First-principles data

## HfZrO4 in Pc, interstitial O next to interstitial O, polar orthorhombic phase, Hf and Zr in alternate (001) planes, charge -1, spin 1/2, about C1 symmetry, nucleus: O with 1 O at 1.43 Å, 2 Zr at 2.09 to 2.14 Å and 1 Hf at 2.69 Å, part of the defect, 3.09 Å from the atom with the most spin
r2SCAN on HSE06 geometries results
remark: this charge is never the stable one
¹⁷O quadrupole coupling constant: -17.4 MHz
atomic spin population (Voronoi partitioning): 0.000 electrons

## quartz (SiO<sub>2</sub>) in P3<sub>2</sub>21, interstitial copper atom complexed with nitrogen substituting for oxygen, charge +1, spin 1/2, about C1 symmetry, nucleus: O with 2 Si at 1.63 to 1.64 Å, 2.64 Å from the atom with the most spin
r2SCAN on HSE06 geometries results
¹⁷O quadrupole coupling constant: -4.82 MHz
atomic spin population (Voronoi partitioning): 0.013 electrons